{"compound": "Ag4Zn2InGa", "space_group": "Cmmm", "system": "-0.75% strain applied along the [001] axis", "method": "r2SCAN", "softest optical mode frequency at q = 0 (negative if unstable) [cm-1]": 30.15}
{"compound": "MgTi5", "space_group": "P-6m2", "system": "10 GPa", "method": "HSE06", "softest optical mode frequency at q = 0 (negative if unstable) [cm-1]": 55.65}
{"compound": "LuIrSi3", "space_group": "I4mm", "method": "HSE06", "softest optical mode frequency at q = 0 (negative if unstable) [cm-1]": 86.15}
{"compound": "MoPt2", "space_group": "Immm", "system": "(100) plane strained biaxially by +1.6%, remaining dimensions unchanged", "method": "PBEsol", "softest optical mode frequency at q = 0 (negative if unstable) [cm-1]": 102.2}
{"compound": "SrZn3Al", "space_group": "I4mm", "method": "PBEsol", "softest optical mode frequency at q = 0 (negative if unstable) [cm-1]": 60.16}
{"compound": "Hf3ScTi4As4", "space_group": "I4mm", "system": "at the lattice parameters of Hf3ScTi4P4", "method": "MACE-MPA-0 (machine-learned potential)", "softest optical mode frequency at q = 0 (negative if unstable) [cm-1]": 91.32}
{"compound": "LaYAuGe", "space_group": "Amm2", "method": "HSE06", "softest optical mode frequency at q = 0 (negative if unstable) [cm-1]": 74.30}
{"compound": "Al2Se5", "space_group": "C2/m", "system": "-3% uniaxial strain along [010], other dimensions held", "method": "r2SCAN+D3(BJ)", "remark": "doubtful", "softest optical mode frequency at q = 0 (negative if unstable) [cm-1]": 10.11}
{"compound": "Zn3PI3", "space_group": "Pm", "system": "-1.2% strain applied along the [100] axis", "method": "PBEsol", "softest optical mode frequency at q = 0 (negative if unstable) [cm-1]": 35.21, "relative permittivity εr (electronic contribution, averaged over directions)": 6.190, "polarization-averaged long-wavelength refractive index": 2.488}
{"compound": "TaW3N4", "space_group": "Amm2", "method": "PET-OMAD-S (machine-learned potential)", "softest optical mode frequency at q = 0 (negative if unstable) [cm-1]": 117.9}
{"compound": "Au2Pd3In", "space_group": "P-6m2", "method": "PBEsol", "softest optical mode frequency at q = 0 (negative if unstable) [cm-1]": 25.70}
{"compound": "hexagonal gadolinia", "system": "+2.25% shear, axes [1-100] and [0001]", "method": "PBEsol", "softest optical mode frequency at q = 0 (negative if unstable) [cm-1]": 102.9}